Computed values

rev-vdW-DF2 gives a 2D sheet of GeSb$_2$STe$_3$ (space group R3m, rhombohedral) (1 layer) (remark: doubtful) an electron affinity of 4.27 eV.
revTPSS predicts that the (100) surface of Ga2AlSbAs2 (space group Imm2) (4.1 Å film) has an electron affinity of 3.88 eV.